Compound & Space group & Theory & Result \\
\hline
InPt₂SnSr & P2₁/m & r²SCAN & formation energy -0.82 eV per atom \\
Ba2CuCr2F14 & C2/c & r²SCAN+U & E_above_hull 41 meV atom⁻¹; ρ 4.38 g/cm^3 \\
CsF₇Rh₂ & C2/c & r²SCAN & electric field gradient Vzz at Cs -3.45 ×10²¹ V/m²; electric field gradient asymmetry η at the cesium nucleus 0.12; unsigned quadrupole coupling constant (QCC) of Cs 0.286 MHz; highest pure quadrupole resonance frequency of cesium 0.061 MHz; electric field gradient Vzz at Rh -8.44 ×10²¹ V/m²; electric field gradient asymmetry η at the rhodium nucleus 0.20 \\
InSTeY & R3m & r²SCAN+rVV10 & cell volume per atom 29.7 Å³/atom \\